formula, symmetry, system, functional, remark, result
tetragonal Nb₂NiRuSn₂, I4̄2d, Sn-site vacancy, r²SCAN with HSE06 band edges, further charges may be stable, unpaired-spin count for q = +2 0.00; unpaired-spin count for q = +1 1; unpaired-spin count for q = 0 2
orthorhombic RuAsP, Pmn2₁, Ru-site vacancy, r²SCAN with HSE06 band edges, further charges may be stable, unpaired-spin count for q = 0 0.00; unpaired-spin count for q = -1 1
rhombohedral ordered Mg₀.₅Zn₀.₅O, R3̄m, interstitial O, r²SCAN with HSE06 band edges, further charges may be stable, unpaired-spin count for q = +1 1; unpaired-spin count for q = 0 0.00; unpaired-spin count for q = -2 0.00
Ca6Sb2AsP, P21/c, Sb vacancy, r²SCAN+rVV10 with HSE06 band edges, -, unpaired-spin count for q = +3 0.00; unpaired-spin count for q = +2 1; unpaired-spin count for q = +1 0.00; unpaired-spin count for q = 0 1
norsethite BaMg(CO₃)₂, R3̄c, antisite Ba on the Mg sublattice, r²SCAN with HSE06 band edges, further charges may be stable, unpaired-spin count for q = +1 1; unpaired-spin count for q = 0 0.00; unpaired-spin count for q = -2 0.00
monoclinic BaSc₂Si₃O₁₀, P2₁/m, K on the Ba site, r²SCAN with HSE06 band edges, further charges may be stable, unpaired-spin count for q = 0 1; unpaired-spin count for q = -1 0.00
3C-SiC, -, Si-site vacancy, r²SCAN with HSE06 band edges, further charges may be stable, unpaired-spin count for q = +2 0.00; unpaired-spin count for q = +1 1
rhombohedral SbI₃, -, Zr on the Sb site, r²SCAN+rVV10 with HSE06 band edges, -, unpaired-spin count for q = +1 0.00; unpaired-spin count for q = 0 1; unpaired-spin count for q = -1 0.00; unpaired-spin count for q = -2 1
Al4(P2S6)3, C2, "Al vacancy, site 2a at 0 0.35 0", r²SCAN+rVV10 with HSE06 band edges, -, unpaired-spin count for q = -1 0.00; unpaired-spin count for q = -2 1; unpaired-spin count for q = -3 0.00
tetragonal AlTaO₄, I4₁md, Fe on the Ta site, r²SCAN with HSE06 band edges, -, unpaired-spin count for q = 0 3; unpaired-spin count for q = -2 5; unpaired-spin count for q = -3 4
triclinic CsSbH₂Cl₈, P1̄, interstitial Sb, r²SCAN+rVV10 with HSE06 band edges, further charges may be stable, unpaired-spin count for q = +3 0.00; unpaired-spin count for q = +2 1; unpaired-spin count for q = +1 0.00; unpaired-spin count for q = 0 1; unpaired-spin count for q = -1 0.00
tetragonal In₂TeSe₄, I4/m, antisite In on the Se sublattice, r²SCAN+rVV10 with HSE06 band edges, -, unpaired-spin count for q = +3 0.00; unpaired-spin count for q = +2 1; unpaired-spin count for q = +1 0.00; unpaired-spin count for q = 0 1
triclinic NaPO₃, P1̄, "Na-site vacancy, 2i site at (0.06, 0.25, 0.28)", r²SCAN with HSE06 band edges, further charges may be stable, unpaired-spin count for q = 0 1; unpaired-spin count for q = -1 0.00
monoclinic SnNb₂O₆, C2/c, Ni on the Nb site, r²SCAN with HSE06 band edges, -, unpaired-spin count for q = -2 3; unpaired-spin count for q = -3 2
NaPO3NH3, P63, H vacancy, r²SCAN with HSE06 band edges, -, unpaired-spin count for q = +1 0.00; unpaired-spin count for q = 0 1; unpaired-spin count for q = -1 0.00
triclinic ordered Hf₀.₈₇₅Ti₀.₁₂₅O₂, P1, "F on the O site, 1a (0.35, 0.71, 0.39)", r²SCAN with HSE06 band edges, further charges may be stable, unpaired-spin count for q = +1 0.00; unpaired-spin count for q = 0 1
orthorhombic UO₂Cl₂, Pnma, "O-site vacancy, on the 4c site with fractional coordinates (0.3, 0.25, 0.94)", r²SCAN with HSE06 band edges, further charges may be stable, unpaired-spin count for q = +2 0.00; unpaired-spin count for q = +1 1; unpaired-spin count for q = 0 2
tetragonal ZnBr₂, I4₁/acd, Li interstitial, r²SCAN+rVV10 with HSE06 band edges, further charges may be stable, unpaired-spin count for q = +1 0.00; unpaired-spin count for q = 0 1
Ca6SnO8, Fm-3m, interstitial O, r²SCAN with HSE06 band edges, -, unpaired-spin count for q = +2 2; unpaired-spin count for q = +1 1; unpaired-spin count for q = 0 0.00; unpaired-spin count for q = -1 1; unpaired-spin count for q = -2 0.00
wurtzite GaN, P63mc, Na on Ga's site, r²SCAN with HSE06 band edges, further charges may be stable, unpaired-spin count for q = +1 3; unpaired-spin count for q = 0 2; unpaired-spin count for q = -1 1; unpaired-spin count for q = -2 0.00
orthorhombic KCuS, Pnma, Zn on the Cu site, r²SCAN+rVV10 with HSE06 band edges, -, unpaired-spin count for q = +1 0.00; unpaired-spin count for q = 0 1; unpaired-spin count for q = -1 0.00
cubic ZnRh₂Se₄, Fd3̄m, F on the Se site, r²SCAN with HSE06 band edges, further charges may be stable, unpaired-spin count for q = +1 0.00; unpaired-spin count for q = 0 1
Cu2TiTe3, C2/m, "Mg on Cu's site, site 4i at 0.05 0 0.15", r²SCAN with HSE06 band edges, -, unpaired-spin count for q = +1 0.00; unpaired-spin count for q = 0 1
Ca2SiB2O7, P-421m, Si vacancy, r²SCAN with HSE06 band edges, further charges may be stable, unpaired-spin count for q = +2 0.00; unpaired-spin count for q = +1 1; unpaired-spin count for q = 0 2; unpaired-spin count for q = -1 1; unpaired-spin count for q = -2 0.00; unpaired-spin count for q = -3 1